Calculated properties

[r2SCAN meta-GGA] Li6Nb2O7 (P-1): electron occupation of the 4d subshell per niobium atom = 3.0, centroid of the occupied Nb 4d PDOS (E_VBM = 0) = -5.04 eV, electron occupation of the 2p subshell per oxygen atom = 5.1, centroid of the occupied O 2p PDOS (E_VBM = 0) = -5.12 eV
[r2SCAN meta-GGA] VAl14 (P42/mnm): electron occupation of the 3d subshell per vanadium atom = 4.2, centre of gravity of the occupied V 3d states with respect to the Fermi energy = -1.62 eV, electron occupation of the 3p subshell per aluminum atom = 2.1, centre of gravity of the occupied Al 3p states with respect to the Fermi energy = -4.43 eV
[r2SCAN meta-GGA] Mn-Pd-Ga compound MnPd9Ga2 (#123): electron occupation of the 3d subshell per manganese atom = 5.4, centre of gravity of the occupied Mn 3d states with respect to the Fermi energy = -2.92 eV, electron occupation of the 4d subshell per palladium atom = 9.3, centre of gravity of the occupied Pd 4d states with respect to the Fermi energy = -2.73 eV, electron occupation of the 4s subshell per gallium atom = 1.2, centre of gravity of the occupied Ga 4s states with respect to the Fermi energy = -6.48 eV
[r2SCAN+rVV10] NpOBr2 (#8): electron occupation of the 4p subshell per bromine atom = 5.2, centroid of the occupied Br 4p PDOS (E_VBM = 0) = -2.27 eV
[r2SCAN meta-GGA] V-Ga-Al compound VGaAl2 (#139): electron occupation of the 3d subshell per vanadium atom = 4.2, centre of gravity of the occupied V 3d states with respect to the Fermi energy = -1.57 eV, electron occupation of the 4s subshell per gallium atom = 1.1, centre of gravity of the occupied Ga 4s states with respect to the Fermi energy = -6.64 eV, electron occupation of the 4p subshell per gallium atom = 2.2, centre of gravity of the occupied Ga 4p states with respect to the Fermi energy = -4.32 eV
[r2SCAN meta-GGA] rubidium actinium mercury oxide (RbAcHgO3) (#11): electron occupation of the 5f subshell per actinium atom = 0.5, centroid of the occupied Ac 5f PDOS (E_VBM = 0) = -1.17 eV, electron occupation of the 2p subshell per oxygen atom = 5.0, centroid of the occupied O 2p PDOS (E_VBM = 0) = -1.27 eV
[r2SCAN meta-GGA] Mg2PdAl6 (P-3m1): electron occupation of the 4d subshell per palladium atom = 9.4, centre of gravity of the occupied Pd 4d states with respect to the Fermi energy = -4.27 eV, electron occupation of the 3p subshell per aluminum atom = 2.4, centre of gravity of the occupied Al 3p states with respect to the Fermi energy = -3.79 eV
[r2SCAN meta-GGA] BiU3N4 (P4/mmm): electron occupation of the 5f subshell per uranium atom = 2.7, centre of gravity of the occupied U 5f states with respect to the Fermi energy = -1.70 eV, electron occupation of the 2p subshell per nitrogen atom = 3.6, centre of gravity of the occupied N 2p states with respect to the Fermi energy = -3.76 eV
[r2SCAN+U] K3Ni(CO3)(PO4) (Pmmn): electron occupation of the 3p subshell per potassium atom = 6.0, centroid of the occupied K 3p PDOS (E_VBM = 0) = -11.79 eV, electron occupation of the 3d subshell per nickel atom = 8.2, centroid of the occupied Ni 3d PDOS (E_VBM = 0) = -2.36 eV, electron occupation of the 2p subshell per carbon atom = 1.4, centroid of the occupied C 2p PDOS (E_VBM = 0) = -5.95 eV
[r2SCAN meta-GGA] DyMnB4 (Pbam): electron occupation of the 5d subshell per dysprosium atom = 2.1, centre of gravity of the occupied Dy 5d states with respect to the Fermi energy = -4.19 eV, electron occupation of the 3d subshell per manganese atom = 5.6, centre of gravity of the occupied Mn 3d states with respect to the Fermi energy = -2.72 eV, electron occupation of the 2p subshell per boron atom = 2.5, centre of gravity of the occupied B 2p states with respect to the Fermi energy = -4.54 eV
[r2SCAN+rVV10] Bi2Sn2Te5 (P-3m1): electron occupation of the 6s subshell per bismuth atom = 2.0, centroid of the occupied Bi 6s PDOS (E_VBM = 0) = -11.16 eV, electron occupation of the 6p subshell per bismuth atom = 2.6, electron occupation of the 5s subshell per tin atom = 1.9, centroid of the occupied Sn 5s PDOS (E_VBM = 0) = -6.17 eV, electron occupation of the 5p subshell per tin atom = 2.0
[r2SCAN+rVV10] cesium cerium samarium sulfide (Cs2CeSm2S6) (#12): electron occupation of the 5p subshell per cesium atom = 6.0, centroid of the occupied Cs 5p PDOS (E_VBM = 0) = -7.48 eV, electron occupation of the 5d subshell per cerium atom = 2.1, electron occupation of the 4f subshell per cerium atom = 1.0, centroid of the occupied Ce 4f PDOS (E_VBM = 0) = -0.49 eV, electron occupation of the 5d subshell per samarium atom = 1.8
[r2SCAN meta-GGA] Sr-Ni-Ga compound Sr3Ni2Ga3 (#12): electron occupation of the 3d subshell per nickel atom = 9.0, centre of gravity of the occupied Ni 3d states with respect to the Fermi energy = -1.78 eV, electron occupation of the 4s subshell per gallium atom = 1.6, centre of gravity of the occupied Ga 4s states with respect to the Fermi energy = -6.03 eV, electron occupation of the 4p subshell per gallium atom = 2.7, centre of gravity of the occupied Ga 4p states with respect to the Fermi energy = -1.69 eV
[r2SCAN meta-GGA] Ca-Ag-Ga compound Ca2Ag2Ga3 (#12): electron occupation of the 4d subshell per silver atom = 9.8, centre of gravity of the occupied Ag 4d states with respect to the Fermi energy = -5.33 eV, electron occupation of the 4s subshell per gallium atom = 1.3, centre of gravity of the occupied Ga 4s states with respect to the Fermi energy = -6.42 eV, electron occupation of the 4p subshell per gallium atom = 2.7, centre of gravity of the occupied Ga 4p states with respect to the Fermi energy = -2.67 eV
[r2SCAN meta-GGA] rhenium phosphide (Re2P) (#62): electron occupation of the 5d subshell per rhenium atom = 5.9, centre of gravity of the occupied Re 5d states with respect to the Fermi energy = -3.39 eV, electron occupation of the 3p subshell per phosphorus atom = 3.4, centre of gravity of the occupied P 3p states with respect to the Fermi energy = -5.80 eV
[r2SCAN meta-GGA] nickel copper germanide (Ni3Cu4Ge2) (#189): electron occupation of the 3d subshell per nickel atom = 8.9, centre of gravity of the occupied Ni 3d states with respect to the Fermi energy = -1.94 eV, electron occupation of the 3d subshell per copper atom = 9.8, centre of gravity of the occupied Cu 3d states with respect to the Fermi energy = -3.31 eV, electron occupation of the 4s subshell per germanium atom = 1.4, centre of gravity of the occupied Ge 4s states with respect to the Fermi energy = -9.93 eV